Benchmark for ZrNi2Al5 (I4/mmm)

Lattice constant a: calculated: r2SCAN meta-GGA 3.996 Å | measured: 4.023 Å (tetragonal); 4.01 Å (tetragonal)
Lattice constant c: calculated: r2SCAN meta-GGA 14.47 Å | measured: 14.41 Å (tetragonal); 14.44 Å (tetragonal)